Calculated properties

We ran PBEsol at r²SCAN's lattice on a defect pair of an interstitial hydrogen atom and fluorine at the oxygen position (H_i–F_O) in corundum (Al2O3) (charge state 0, C1 symmetry) and found that its mean H–Al distance over 2 neighbors of the defect H atom in a 80-site cell with one k-point is 1.778 Å and its d_min(F–Al) at the defect (80-atom host supercell, 1 k-point) is 1.786 Å.
We ran r²SCAN on a defect pair of an interstitial hydrogen atom and a nitrogen vacancy (H_i–V_N) in AlN (q = 0, point group Cs) and found that its mean separation of the defect's hydrogen atom from 2 neighbouring aluminum atoms is 1.633 Å and its net spin magnetic moment is 0 μ_B.